* amorphous Ga-Zn oxide (Ga:Zn = 5:1), Ga atom (neighbours O at 1.87, 1.93, 1.96 and 2.05 Å; H at 1.63 Å; nearest metal Ga at 2.88 Å; 1.63 Å from the defect) at an O vacancy with one H 2.1 Å away (charge -1; as H on metal; the missing O was bonded to 3 Ga; the metals nearest to the vacant site are Ga at 1.5 Å, Ga at 1.7 Å, Ga at 2.5 Å, Ga at 3.5 Å and Zn at 3.5 Å): DFT-r2SCAN (remark: such values missed their lab check; a learned potential made the glass; metals trap two of the electrons) NQCC C_Q for Ga-71 11.6 MHz, quadrupolar asymmetry parameter η_Q 0.83